C (space group Fd3̄m, cubic), Mg_{C}–B_{C} complex, charge 0, spin 1/2, about Cs symmetry, nucleus: C with 3 C at 1.48 to 1.50 Å and 1 Mg at 1.92 Å, with the most spin by PBEsol on HSE06 geometries -> A_iso(¹³C) 47.6 MHz, b(¹³C) (where A∥ = a + 2b) 43.1 MHz, spin-up minus spin-down electron count in the atom's Voronoi cell 0.356 electrons
GaN(101̄0) surface passivated with one fluorine atom on every top-layer gallium and one hydrogen atom on every top-layer nitrogen, etch step *Ga + *NH + HF(g) + HF(g) → *Ga-F + *NH-H + HF(g) (HF splitting its H-F bond over Ga and NH, with a second HF as the proton's relay), cell area 0.99 nm² by r2SCAN+rVV10 (remark: the saddle covers only a later part of the step; charges from the smooth valence density) -> partial charge (Bader) on the reacting gallium at the transition state 1.83 e, partial charge (Bader) on the reacting nitrogen at the transition state -1.57 e
HfN (100) surface, bare before adsorption, with 9.8 × 10¹⁴ F atoms/cm² adsorbed, removal of one surface atom as HfF4(g), 0.81 nm² supercell by r2SCAN+rVV10 (remark: not checked against measurements; a rebuilt layer, which a real surface needn't reach; an upper bound; r2SCAN+rVV10's magnetism here may be an artefact) -> ΔE_rem (minimum over sites found, any ligands supplied by the surface) 4.46 eV
Ni (space group Fm-3m), free-standing 0.87 nm diameter [110] nanowire, 14 atoms per repeat by RPBE on rescaled PBEsol geometries -> largest atomic moment, m_max 0.75 μB, minimum local magnetic moment (negative if antiparallel to the largest) 0.71 μB, net magnetic moment per 14-atom cell (sum of atomic moments) 10.22 μB
amorphous In-Ga mixed oxide with a molar In-to-Ga ratio of 1:5, Ga atom (bonded to 4 O; 3.86 Å from the defect) at interstitial H (charge -1; as H on metal; nearest metals Ga at 1.6 Å, In at 2.1 Å, Ga at 3.0 Å, Ga at 3.0 Å and Ga at 3.3 Å) by r2SCAN (remark: not checked against measurements; a learned potential made the glass; usually not the lowest form at this charge; without the cell's charged background, about 0.2 eV higher per unit of positive charge; with the core hole its sign may differ) -> Ga 1s binding energy shift in the initial-state approximation, relative to the Ga mean in the pristine film -0.03 eV, initial-state Ga 1s core-level binding energy shift relative to the same atom in the defect-free structure -0.05 eV
a-Al₂O₃/a-InGa₃Zn₂O₈ stack, Ga atom (bonded to 4 O at 1.81 to 1.89 Å; 2.4 Å from the defect's centre; 0.4 Å into the amorphous InGa3Zn2O8 from the interface) at an O vacancy (charge +2; 0.2 Å into the amorphous InGa3Zn2O8 from the interface) in a stack by r2SCAN ΔSCF on HSE06 geometries (remark: atoms' shifts narrowly missed their lab check; one small model of the interface; includes a wider rearrangement of the stack) -> ΔBE(Ga 2p) vs. the interior mean of defect-free amorphous InGa₃Zn₂O₈ 0.58 eV
amorphous In-Zn mixed oxide with a molar In-to-Zn ratio of 2:1, O atom (bonded to 3 In and 1 Zn at 2.00 to 2.21 Å), quenched, defect-free, sample ID 6 by LAK on r2SCAN geometries (remark: such values missed their lab check; a learned potential made the glass) -> ¹⁷O QCC (C_Q) 3.09 MHz
α-cristobalite SiO2(101) with 4.9 F per nm², N atom (in C6H18N3Zr; bonded to 2 C and Zr; one of 2 alike) of reacted Zr(NMe2)4 (split into C6H18FN3Zr (with F from the slab, on O and Si) and C2H6N (on Si)), coverage 0.61 per nm² by r2SCAN ΔSCF on r2SCAN+rVV10 geometries (remark: not checked against measurements; other products may be lower) -> binding-energy shift of the N 1s photoelectron peak relative to the N site bonded to 2 C and Zr in the gas-phase TDMAZ precursor 1.30 eV, N 1s initial-state CLS (vs. N bonded to 2 C and Zr in gas-phase TDMAZr) 1.87 eV, final-state contribution to the N 1s core-level shift vs. N bonded to 2 C and Zr in gas-phase Zr(NMe2)4 -0.57 eV